At the hybrid DFT (HSE06) level, MoTeSeF in P2/m (1/1 superlattice) shows a calculated bandgap energy of 0.00 eV. According to WC, 4H-zinc sulfide has a calculated bandgap energy of 2.02 eV. As measured, ZnS (P63mc) has a band gap of 3.85 eV (4H).